Computed values

Formula & System & Method & Remark & Average bond length around Be [Å] & Shortest bond length around Be [Å] & Maximum nearest-neighbour distance of Be [Å] & Be offset from the regular lattice position [Å] & Total spin moment per impurity [μB] & Average first-shell distance around the replaced atom in the undoped lattice [Å] \\
\hline
4H-SiC (P63mc) with Be on 6.25% of the Si sites (3.0×10²¹ cm⁻³) & periodic array of neutral dopants, site beside 4 C (hexagonal), at the undoped r2SCAN lattice, site symmetry 3m & DFT-r2SCAN & not checked against measurements; another form is close in energy, and other methods may prefer it & 1.927 & 1.773 & 1.978 & 0.12 & 0.46 & 1.888 \\